Calculated properties

Formula & Space group & Functional & Density of electronic states g(E) within roughly 0.2 eV on either side of the Fermi level [states/eV per atom] \\
\hline
Ti4CN3 & C2/m & r2SCAN & 0.353 \\